When interstitial Fe in β-Si3N4 (P63/m) (charge 0, spin 1, about S6 symmetry, nucleus: Si with 4 N at 1.73 to 1.74 Å, 3.46 Å from the atom with the most spin, mean of 6 alike) is calculated with HSE, the net spin on the atom (in its Voronoi cell) is -0.004 electrons and the net s spin on the atom (in its PAW sphere) is -0.001 electrons.
We ran PBEsol on HSE06 geometries on Mg on Zn's site next to a vacancy of Zn in wurtzite ZnO (P63mc) (charge -1, spin 1/2, about Cs symmetry, nucleus: Zn with 4 O at 1.96 to 1.99 Å, 4.81 Å from the atom with the most spin, mean of 2 alike) and found that its net spin on the atom (in its Voronoi cell) is 0.003 electrons.
We ran r²SCAN on HSE06 geometries on the Mg–B complex (Mg(Si)–B(Si)) in α-quartz SiO2 (P3_221, No. 154) (charge 0, spin 1/2, about C1 symmetry, nucleus: Si with 4 O at 1.57 to 1.66 Å, 4.27 Å from the atom with the most spin) and found that its net spin on the atom (in its Voronoi cell) is 0.000 electrons.
When a vacant Ge site in zincblende Si0.5Ge0.5 (F-43m, No. 216) (an ordered alloy, charge -2, spin 1, about D2d symmetry, nucleus: Ge with 4 Si at 2.41 to 2.51 Å, 2.51 Å from the atom with the most spin, mean of 4 alike) is calculated with PBEsol on HSE06 geometries (remark: a lower, rearranged state exists; the state is in doubt), the net spin on the atom (in its Voronoi cell) is 0.056 electrons.
When F on C's site in 3C-SiC (F-43m) (3C polytype, charge +2, spin 1/2, about C3v symmetry, nucleus: Si with 3 C at 1.81 to 1.82 Å, with the most spin, mean of 3 alike) is calculated with DD-PBE0 on HSE06 geometries (remark: probably depends on the cell's size), the net spin on the atom (in its Voronoi cell) is 0.089 electrons.
When N substituting for O in cubic Y2O3 (charge +3, spin 1, about C1 symmetry, nucleus: Y with 5 O at 2.12 to 2.28 Å and 1 N at 2.68 Å, 2.68 Å from the atom with the most spin) is calculated with PBEsol on HSE06 geometries (remark: this charge is never the stable one), the net spin on the atom (in its Voronoi cell) is 0.013 electrons.
We ran PBEsol on HSE06 geometries on the H–vacancy complex (H(i)–Va(Ga)) in GaN (charge -1, spin 1/2, about C1 symmetry, nucleus: Ga with 4 N at 1.92 to 1.95 Å, 1.94 Å from the atom with the most spin) and found that its net spin on the atom (in its Voronoi cell) is 0.001 electrons.
When substitutional Mn in Si (charge -2, spin 5/2, about Td symmetry, nucleus: Si with 4 Si at 2.34 to 2.36 Å, 5.96 Å from the atom with the most spin, mean of 12 alike) is calculated with r²SCAN on HSE06 geometries, the net spin on the atom (in its Voronoi cell) is 0.013 electrons.